Cd2Hg2Se3Te (R3m) by LDA => calculated ε(lowest unoccupied) − ε(highest occupied) 0.000 eV
Ge2Sb4Se3Te5 (Cm) by vdW-DF-cx => calculated ε(lowest unoccupied) − ε(highest occupied) 0.175 eV
ordered InP0.625Sb0.375 (Pm) by M06-SX => calculated ε(lowest unoccupied) − ε(highest occupied) 0.080 eV
La3InO6 (Cmc21), Cd-on-In substitution, sublattice concentration 1/4 by DD-PBE0 => calculated ε(lowest unoccupied) − ε(highest occupied) 2.636 eV, net spin magnetisation per cell 1 μ_B, largest local spin magnetic moment μ_spin 0.626 μ_B
Ag2HgSnTe4 (I-42m) by optB86b-vdW => calculated ε(lowest unoccupied) − ε(highest occupied) 0.000 eV
V3O7 (Pmmn), neutral O vacancy (site 2 of 3), 40-atom cell by HISS => calculated ε(lowest unoccupied) − ε(highest occupied) 1.542 eV
MgSn2O3 (Pmmn), neutral Sn vacancy, 24-atom cell by HSE06+D3(BJ) (remark: doubtful) => calculated ε(lowest unoccupied) − ε(highest occupied) 0.099 eV
aluminium oxide (Al2O3) (P21/c), P-on-O substitution (site 1 of 3), P doping level: 4.17% by GW (G0W0 from HSE06) => calculated ε(lowest unoccupied) − ε(highest occupied) 2.286 eV
rubidium hexafluorobismuthate (RbBiF6) (R-3), neutral O interstitial, supercell size: 24 atoms by LDA => calculated ε(lowest unoccupied) − ε(highest occupied) 1.579 eV
ordered Mg0.2Cd0.8O (I-4), S-on-O substitution (next to 4 Cd), sublattice concentration 1/20 by LDA => calculated ε(lowest unoccupied) − ε(highest occupied) 0.169 eV
Ag2SnSSe2 (Cm), Hg substituting for Ag, 1 in 12 by N12 => calculated ε(lowest unoccupied) − ε(highest occupied) 0.000 eV
cadmium indium oxide (CdIn2O4) (I41/amd), Li-on-In substitution, sublattice concentration 1/8 by DD-RSH-CAM => calculated ε(lowest unoccupied) − ε(highest occupied) 0.000 eV, net spin magnetisation per cell 2 μ_B, largest local spin magnetic moment μ_spin 0.572 μ_B
In2Al2PSb3 (Pm), Ge substituting for Sb (site 1 of 3), 1 in 12 by AM05 => calculated ε(lowest unoccupied) − ε(highest occupied) 0.000 eV
PbCdSn2Se4 (P2/m) by HSE06 => calculated ε(lowest unoccupied) − ε(highest occupied) 0.000 eV
Ga14PbAs12Sb3 (Cm) by PBEsol => calculated ε(lowest unoccupied) − ε(highest occupied) 0.000 eV
magnesium aluminium oxide (MgAl2O4) (I41/amd), Pt-on-Al substitution, sublattice concentration 1/8 by B3LYP => calculated ε(lowest unoccupied) − ε(highest occupied) 2.336 eV, net spin magnetisation per cell 1 μ_B, largest local spin magnetic moment μ_spin 0.603 μ_B
In4P2AsSb (Pmm2) by vdW-DF2 => calculated ε(lowest unoccupied) − ε(highest occupied) 0.000 eV
hexagonal-diamond germanium (P63/mmc), substitutional H atom, sublattice concentration 1/48 by r2SCAN => calculated ε(lowest unoccupied) − ε(highest occupied) 0.000 eV
Mg6CdZnS8 (P4/mmm), As-on-S substitution (next to 6 Mg), sublattice concentration 1/16 by vdW-DF2 => calculated ε(lowest unoccupied) − ε(highest occupied) 0.000 eV
Cr2CoGaO6 (R3), Cd-on-Co substitution, sublattice concentration 1/4 by AM05 => calculated ε(lowest unoccupied) − ε(highest occupied) 0.000 eV
SrCdSbBr (R-3m), Se-on-Sb substitution, sublattice concentration 1/8 by LDA => calculated ε(lowest unoccupied) − ε(highest occupied) 0.000 eV
Al5NAs3Sb (P1) by LDA => calculated ε(lowest unoccupied) − ε(highest occupied) 0.000 eV
ordered Ge3.5Si3.5C (P1), In-on-Si substitution (site 2 of 7), sublattice concentration 1/14 by HSE06 => calculated ε(lowest unoccupied) − ε(highest occupied) 0.000 eV
Cr3GaTiSe8 (R3m) by vdW-DF2 => calculated ε(lowest unoccupied) − ε(highest occupied) 0.000 eV